Formula  Symmetry  System  Functional  Surface energy per unit area [J/m2]
Co3B  I4/mcm  (001) surface plane  r2SCAN meta-GGA  2.14